DFT results

- antiferroelectric lead zirconate, Cr_Pb defect, at the 4g position with 4 O nearest neighbors at 2.50 Å on average: DFT-r2SCAN Bader charge of the Cr atom (defect charge +4) 2.19 e, Bader charge of the Cr atom (defect charge +3) 2.10 e, Bader charge of the Cr atom (defect charge +1) 1.79 e, Bader charge of the Cr atom (defect charge 0) 1.38 e, Bader charge of the Cr atom (defect charge -2) 1.30 e
- bare Cr2O3(01-12), top Cr atom (originally bonded to 5 O) carrying 2 CH3COO (the surface has 2 H on its O atoms), 1.32 nm² cell: r2SCAN+rVV10 (remark: a state may be metastable) Bader charge of the Cr atom 1.85 e, total Bader charge of the ligands -1.34 e, outward displacement of the Cr atom 0.09 Å, length of the Cr atom's shortest bond to the surface 1.89 Å, number of the Cr atom's remaining bonds to the surface 4
- Al7BN8 (Cm, No. 8), Cr_Al defect, ordered alloy, Wyckoff position 4b, coordinated by 4 N at an average distance of 1.90 Å: DFT-r2SCAN (remark: this charge state isn't settled) Bader charge of the Cr atom (defect charge -2) 0.83 e